Q: What does PBEsol give for GeO8SiSn2 (space group No. 82) (under biaxial strain of +1.6% in the (110) plane, other dimensions fixed)?
A: The electron effective mass is 0.19 m_e.

Q: What does LDA give for Pb2CaI6 (space group P3m1) (+1.5% biaxial strain in the (0001) plane)?
A: The electron effective mass is 0.31 m_e.

Q: What does LDA give for KLaO6Ti2 (space group No. 25)?
A: The electron effective mass is 0.58 m_e.

Task: estimate the r2SCAN result for GeO6Si2 (space group No. 15).
Answer: electron effective mass 0.52 m_e

Task: estimate the PBE+D3(BJ) result for CdHgZn2Te4 (space group Cm) (+1% uniaxial strain along [010]).
Answer: electron effective mass 0.04 m_e

Task: estimate the PBEsol result for Ge7S3Se4 (space group No. 160) (ordered R3m structure with 29% unlike-atom pairs) (remark: doubtful: the gap is so narrow that the bands may be inverted).
Answer: electron effective mass 0.12 m_e

Task: estimate the PBEsol result for Al7GaP8 (space group No. 160) (under biaxial strain of +1% in the (11-20) plane) (remark: doubtful).
Answer: electron effective mass 0.33 m_e

Q: What does r2SCAN give for a sheet of GeHfSiTe8Zr (ε = +2% along the shortest lattice translation, zero transverse strain)?
A: The electron effective mass is 0.30 m_e.

Q: What does rVV10 give for PbSe2Zn (space group No. 156)?
A: The electron effective mass is 0.34 m_e.

Task: estimate the LAK result for Ba2H3Hf2N3 (space group No. 115).
Answer: electron effective mass 0.42 m_e

Task: estimate the r2SCAN result for GeO8Si2Ti (space group No. 156) (remark: doubtful).
Answer: electron effective mass 4.88 m_e

Task: estimate the LDA result for AlGaInO6Sc (space group No. 146) (+0.5% [0001] uniaxial strain).
Answer: electron effective mass 0.35 m_e

Q: What does r2SCAN give for Mg5O6Zn (space group No. 65)?
A: The electron effective mass is 0.35 m_e.

Task: estimate the PBEsol result for K5SnAs3 (space group P21/c) (-0.5% biaxial strain in the (001) plane).
Answer: electron effective mass 0.13 m_e

Q: What does WC give for CdTe2Zn (space group No. 156)?
A: The electron effective mass is 0.05 m_e.

Task: estimate the rVV10 result for BaO6SrTi2 (space group No. 6) (under biaxial strain of +0.8% in the (100) plane).
Answer: electron effective mass 0.63 m_e